Simulation summary

the gas-phase ligand exchange Al(CH3)2Cl + AlI3 → Al(CH3)2I + AlClI2 was studied in ωB97X-D3(BJ), where its d(Al–I) of the new bond in the first product equals 2.47 Å, its BO_Mayer(Al–I) of the new bond in product 1 equals 1.13 and its Hirshfeld stockholder charge on the first product's aluminum atom equals 0.53 e. the gas-phase protolysis Al(CH3CH(CH3)O)(CH3)2 + HI → Al(CH3)2I + CH3CH(CH3)OH was studied in ωB97X-D3(BJ), where its d(Al–I) of the new bond in the first product equals 2.47 Å, its BO_Mayer(Al–I) of the new bond in product 1 equals 1.13, its Hirshfeld stockholder charge on the first product's aluminum atom equals 0.53 e, its H-O distance (new bond, second product) equals 0.96 Å and its Mayer bond order of the new H-O bond in the second product equals 0.98. Al(CH₃)₂Cl + HI → Al(CH₃)ClI + CH₄ (gas-phase protonolysis) was studied in ωB97X-D3(BJ), where its d(Al–I) of the new bond in the first product equals 2.44 Å, its BO_Mayer(Al–I) of the new bond in product 1 equals 1.22, its Hirshfeld stockholder charge on the first product's aluminum atom equals 0.50 e, its H-C distance (new bond, second product) equals 1.10 Å and its Mayer bond order of the new H-C bond in the second product equals 1.00. a reaction intermediate of MoI₄ + AlCl₃ → MoClI₃ + AlCl₂I (ligand exchange, gas phase) (triplet, with both the old and the new bonds) was studied in ωB97X-D3(BJ), where its Al–I separation for the bond created by the reaction equals 2.61 Å and its MBO of the Al–I bond that forms in the reaction equals 0.62. Within ωB97X-D3(BJ), a reaction intermediate of TiI₄ + Al(C₂H₅)₃ → Ti(C₂H₅)I₃ + Al(C₂H₅)₂I (ligand exchange, gas phase) (singlet, with both the old and the new bonds) is found to have an Al–I separation for the bond created by the reaction of 2.56 Å and a MBO of the Al–I bond that forms in the reaction of 0.70.